## As1 Bi1 O5 Pb1 (C2/m)
GW (G0W0 from r2SCAN) results
calculated band gap: 4.3 eV

## La2 N2 Se2 Zr1 (I4/mmm)
HSE06 results
calculated band gap: 1.6 eV

## Na2Mg(PO4)F (Pbcn)
HSE06 results
calculated band gap: 6.8 eV

## Sn4 Zn1 (I4/mmm)
r²SCAN results
calculated band gap: 0.0 eV

## Co1 S8 V4 (P6₃/mmc)
HSE06 results
calculated band gap: 0.7 eV

## Ba2 Lu2 O5 (Ima2)
HSE06 results
calculated band gap: 3.8 eV

## Ho1 N7 Si4 Sr1 (P6₃mc)
HSE06 results
remark: 4f levels left out
calculated band gap: 4.2 eV

## C₂₀H₁₈N₂O₈ (P1̄)
HSE06 results
calculated band gap: 3.4 eV